Computed values

Ag₆SiO₄(SeO₄) (I4₁/amd) was studied in r2SCAN meta-GGA, where its ⟨ωph⟩ equals 309 cm-1, its θD (from mean phonon frequency) equals 593 K, its largest gap in the vibrational density of states (VDOS) equals 282 cm-1, its E_ZPE equals 57.5 meV/atom and its mass-specific isochoric heat capacity at 298 K equals 0.361 J g⁻¹ K⁻¹. Within r2SCAN+U, InCr₂VO₆ (R3) is found to have an In-projected ⟨ωph⟩ of 175 cm-1, a Cr-projected ⟨ωph⟩ of 311 cm-1, a V-projected ⟨ωph⟩ of 286 cm-1 and an O-projected ⟨ωph⟩ of 461 cm-1. Within r2SCAN+U, MnSeO4·H2O (C2/c) is found to have a Mn-projected ⟨ωph⟩ of 184 cm-1, a H-projected ⟨ωph⟩ of 1689 cm-1, a Se-projected ⟨ωph⟩ of 335 cm-1 and an O-projected ⟨ωph⟩ of 433 cm-1. Within r2SCAN meta-GGA, Ag₃PO₄ (Pmn2₁) is found to have an Ag-projected ⟨ωph⟩ of 79 cm-1, a P-projected ⟨ωph⟩ of 604 cm-1 and an O-projected ⟨ωph⟩ of 470 cm-1. ordered Mg₀.₅Cd₀.₅O (Cm) was studied in r2SCAN meta-GGA, where its Mg-projected ⟨ωph⟩ equals 350 cm-1, its Cd-projected ⟨ωph⟩ equals 122 cm-1 and its O-projected ⟨ωph⟩ equals 422 cm-1. Ba₂RhNbO₆ (P6₃/mmc) was studied in r2SCAN meta-GGA, where its Ba-projected ⟨ωph⟩ equals 101 cm-1, its Rh-projected ⟨ωph⟩ equals 256 cm-1, its Nb-projected ⟨ωph⟩ equals 258 cm-1 and its O-projected ⟨ωph⟩ equals 412 cm-1. Within r2SCAN meta-GGA, Gd₃AlVS₇ (P6₃) is found to have a Gd-projected ⟨ωph⟩ of 100 cm-1, an Al-projected ⟨ωph⟩ of 341 cm-1, a V-projected ⟨ωph⟩ of 212 cm-1 and a S-projected ⟨ωph⟩ of 246 cm-1. Within r2SCAN meta-GGA, KSi (P-43n) is found to have a K-projected ⟨ωph⟩ of 102 cm-1 and a Si-projected ⟨ωph⟩ of 238 cm-1. Within r2SCAN meta-GGA, EuZnSbF (P4/nmm) is found to have a ⟨ωph⟩ of 135 cm-1, a θD (from mean phonon frequency) of 259 K, a largest gap in the vibrational density of states (VDOS) of 10 cm-1, an E_ZPE of 25.1 meV/atom and a mass-specific isochoric heat capacity at 298 K of 0.267 J g⁻¹ K⁻¹. Within r2SCAN+rVV10, Cr2Se3S (P3m1) is found to have a Cr-projected ⟨ωph⟩ of 254 cm-1, a Se-projected ⟨ωph⟩ of 159 cm-1 and a S-projected ⟨ωph⟩ of 266 cm-1. Within r2SCAN meta-GGA, Heusler Cu₂ZrAl is found to have a Cu-projected ⟨ωph⟩ of 132 cm-1, a Zr-projected ⟨ωph⟩ of 173 cm-1 and an Al-projected ⟨ωph⟩ of 260 cm-1. Within r2SCAN meta-GGA, CaGe(SO₄)₃ (R3c) is found to have a Ca-projected ⟨ωph⟩ of 228 cm-1, a Ge-projected ⟨ωph⟩ of 266 cm-1, a S-projected ⟨ωph⟩ of 696 cm-1 and an O-projected ⟨ωph⟩ of 522 cm-1.